Formula	Symmetry	System	Method	Remark	Result
scandium zinc vanadium oxide (Sc2ZnVO6)	P1, triclinic	point defect F_O (site 3 of 6), on 1 of 18 sublattice sites	DFT-PBEsol	-	total spin magnetic moment of the cell 4 μB; max. atomic spin moment ms 1.106 μB
MgAgCl3	P-31m	Cu substituting for Mg, 1 in 6	DFT-r2SCAN	-	total spin magnetic moment of the cell 0.998 μB; max. atomic spin moment ms 0.560 μB
sodium manganese tin selenide (Na2MnSnSe4)	I-4, tetragonal	point defect Cr_Mn, on 1 of 4 sublattice sites	r2SCAN+rVV10	-	total spin magnetic moment of the cell 1 μB; max. atomic spin moment ms 4.436 μB
cesium silver niobium selenide (Cs2AgNbSe4)	Fddd, orthorhombic	point defect W_Nb, on 1 of 4 sublattice sites	DFT (LDA)	-	total spin magnetic moment of the cell 1 μB; max. atomic spin moment ms 0.648 μB
CsScTl2Cl6	R3	neutral Cl vacancy (site 1 of 2), 30-atom cell	DFT-PBEsol	-	total spin magnetic moment of the cell 1 μB; max. atomic spin moment ms 0.117 μB
rubidium manganese selenide (Rb2MnSe2)	Ibam, orthorhombic	neutral point defect Rb_i, supercell of 30 atoms	r2SCAN+rVV10	not the ground state; doubtful: the moment doesn't fit the electron count, so bands are partly filled on this k-mesh	total spin magnetic moment of the cell 29.11 μB; max. atomic spin moment ms 4.407 μB
CdZn2O3	I-4m2	Fe substituting for Zn, 1 in 10	LDA+U	doubtful: the moment doesn't fit the electron count, so bands are partly filled on this k-mesh	total spin magnetic moment of the cell 4.889 μB; max. atomic spin moment ms 4.024 μB
ordered In0.125Al0.875P0.625As0.375	Cm, monoclinic	neutral point defect V_Al (site 7 of 7), supercell of 32 atoms	DFT-HSE06	-	total spin magnetic moment of the cell 1 μB
indium manganese vanadium fluoride (InMnVF6)	P312, trigonal	neutral point defect Mn_i, supercell of 27 atoms	DFT-PBEsol	-	total spin magnetic moment of the cell 28 μB; max. atomic spin moment ms 4.413 μB
Cd2 S3 Te3 Zn4	P3m1, trigonal	point defect Ag_Cd (next to 3 S and 1 Te), on 1 of 8 sublattice sites	DFT-PBEsol	doubtful	total spin magnetic moment of the cell 0.370 μB; max. atomic spin moment ms 0.062 μB
B2 O6 Pb1 Zr1	R-3, rhombohedral	neutral point defect B_i, supercell of 30 atoms	r2SCAN+rVV10	-	total spin magnetic moment of the cell 1 μB; max. atomic spin moment ms 0.111 μB
cubic Hf3N4	-	point defect Er_Hf, on 1 of 12 sublattice sites	DFT-r2SCAN	doubtful	total spin magnetic moment of the cell 3.455 μB; max. atomic spin moment ms 3.021 μB
InAl3P3Sb	R3m	neutral In vacancy, 32-atom cell	r2SCAN+rVV10	doubtful	total spin magnetic moment of the cell 1.074 μB
ordered Ga0.375Al0.625P0.625As0.375	Cm, monoclinic	neutral point defect V_P (site 4 of 5), supercell of 32 atoms	DFT-r2SCAN	doubtful	total spin magnetic moment of the cell 1 μB
iron molybdenum oxide (FeMoO4)	F-43m, cubic	point defect As_O, on 1 of 16 sublattice sites	optB88-vdW+U	doubtful: the smearing may have much effect on the result	total spin magnetic moment of the cell 17.2 μB
H1 La1 O1	R-3m, rhombohedral	neutral point defect Li_i, supercell of 24 atoms	PBEsol+D3	-	total spin magnetic moment of the cell 1 μB; max. atomic spin moment ms 0.124 μB
Ag1 O8 P3	C2/m, monoclinic	point defect Pt_Ag, on 1 of 4 sublattice sites	vdW-DF-cx	-	total spin magnetic moment of the cell 1 μB; max. atomic spin moment ms 0.796 μB
ordered In0.75Ga0.25Sb	P-4m2, tetragonal	point defect Ge_Ga, on 1 of 4 sublattice sites	DFT-HSE06	doubtful	total spin magnetic moment of the cell 0.500 μB; max. atomic spin moment ms 0.070 μB
VSe	Cmcm	Fe substituting for V, 1 in 16	DFT-PBEsol	-	total spin magnetic moment of the cell 0.939 μB; max. atomic spin moment ms 2.808 μB
orthorhombic MgGeN2	Pna21, orthorhombic	point defect Cd_Ge, on 1 of 8 sublattice sites	rSCAN	-	total spin magnetic moment of the cell 2 μB; max. atomic spin moment ms 0.396 μB
CaF2	Fm-3m	Rh substituting for Ca, 1 in 8	rMS-RPBEl	-	total spin magnetic moment of the cell 3 μB; max. atomic spin moment ms 2.578 μB
Sr2PbO4-type Cd2SnO4	-	point defect Zn_Sn, on 1 of 4 sublattice sites	r2SCAN+D3(BJ)	-	total spin magnetic moment of the cell 2 μB; max. atomic spin moment ms 0.285 μB
CNAS (Ca3Al3Si2NbO14)	-	point defect Pb_Al, on 1 of 6 sublattice sites	DFT (LDA)	-	total spin magnetic moment of the cell 0.995 μB; max. atomic spin moment ms 0.251 μB
lithium silver aluminum sulfide (LiAgAl2S4)	I-4, tetragonal	point defect As_S, on 1 of 16 sublattice sites	DFT-r2SCAN	-	total spin magnetic moment of the cell 1 μB; max. atomic spin moment ms 0.335 μB